compound; case; method; remark; result
(100) germanium with a 2×1 dimer reconstruction and every dimer atom singly H-terminated; etch step (*Ge)2(*GeH)Ge(OCH3) + HF(g) → (*Ge)2GeF(OCH3) + *GeH2 (HF breaking the Ge-Ge dimer bond), 1.28 nm² slab model; rev-vdW-DF2//r2SCAN+rVV10; not checked against measurements; "adsorption energy before reaction (negative if bound) -0.57 eV; reaction energy (from the separated reactants to the product) -0.48 eV"
B diffusion along the coincidence interface of W(110) with N-terminated TiN(111); matched at 14:13 surface cells, rotated by 0.8°, TiN strained by 0.8% and -2.2%; r2SCAN; "this method missed its lab check; an idealized interface"; "migration barrier of the interstitial B (along [-111]) 2.90 eV; migration barrier of the interstitial B (along [1-12]) 2.90 eV"
indium gallium oxide (amorphous, 1 In per 1 Ga); "O atom (neighbours Ga at 1.80 Å (which has 4 O), In at 2.07 Å (6 O), In at 2.20 Å (4 O); 2.87 Å from the defect) at an O vacancy with one H 2.6 Å away (charge -1; as H on metal; the missing O was bonded to 2 In and 1 Ga; the metals nearest to the vacant site are Ga at 1.6 Å, In at 1.9 Å, In at 2.0 Å, Ga at 3.6 Å and In at 3.7 Å)"; LAK ΔSCF on r2SCAN geometries; "not checked against measurements; a learned potential made the glass; metals trap two of the electrons, and in HSE06 such forms are almost never as stable as charge +1; without the cell's charged background, about 0.2 eV higher per unit of positive charge"; core-level O 1s binding-energy shift (relative to its element's mean in the defect-free film) 0.17 eV
In-Ga-Zn oxide (amorphous, 4:1:1 metal atomic ratio); "In atom (bonded to 6 O; 3.87 Å from the defect) at an O vacancy holding one H (charge -1; as H on metal; the missing O was bonded to 4 In; nearest metals In at 1.8 Å, In at 2.1 Å, In at 2.5 Å, In at 2.5 Å and Ga at 3.4 Å)"; r2SCAN; "such values missed their lab check, which had only other elements; a learned potential made the glass; it may ionize in a larger cell; metals trap two of the electrons, and in HSE06 such forms are almost never as stable as charge +1"; "quadrupole coupling C_Q of ¹¹⁵In -120 MHz; field-gradient asymmetry η 0.49"
adsorbed Sb monomer at a type-B step (triangular microfacet) on Cu(111); -; transition-state theory on r2SCAN+rVV10; this method missed its lab check on barriers; "rate per path of hopping along the step's foot (25 °C) 530000 s⁻¹; rate per path of hopping along the step's foot (100 °C) 1.1e+07 s⁻¹; rate per path of hopping along the step's foot (250 °C) 3.4e+08 s⁻¹; rate per path of hopping along the step's foot (400 °C) 2.2e+09 s⁻¹"
Si–C bond cleavage by H₃PO₄ in the low-k organosilicate cluster model Si(OSiH₃)(OH)₂-CH₃ in aqueous solution; explicit solvation by 3 extra waters, 1 molar etchant, direct channel, not via an adduct; PBE0-D3(BJ)/SMD//B3LYP-D4; "this method missed its lab check; the change with temperature is unreliable; a lower path may exist"; "log10 of the Eyring rate per bond in s⁻¹ (80 °C, 1 mol/L of etchant) -14.9; log10 of the Eyring rate per bond in s⁻¹ (160 °C, 1 mol/L of etchant) -11.7"
HCO* → CH* + O* on the Si/Ti-terminated C54-TiSi₂(131) surface (lattice parameters a < b < c); -; rev-vdW-DF2; -; "C-O distance in the transition state (breaking bond) 1.85 Å; magnitude of the transition state's imaginary frequency (rigid slab) 483 cm-1; net Bader charge on the adsorbate in the transition state -2.15 e; zero-point correction to the forward barrier -0.06 eV"
pristine (10-10)-oriented slab of wurtzite-phase ZnO; "C atom (in CH3Al; bonded to 3 H and Al) of the adsorbed product of the step AlMe2* → AlMe* + Me* (earlier: AlMe3 monomer dissociates at its bond to Me), surface concentration Γ = 0.75 nm⁻²"; r2SCAN ΔSCF on r2SCAN+rVV10 geometries; "not checked against measurements; the product may have lower forms"; "core-level C 1s binding-energy shift (relative to C bonded to 3 H and Al in gaseous AlMe3) -0.62 eV; initial-state part of the C 1s shift (relative to C bonded to 3 H and Al in gaseous AlMe3) 0.78 eV; final-state (screening) part of the C 1s shift (relative to C bonded to 3 H and Al in gaseous AlMe3) -1.40 eV"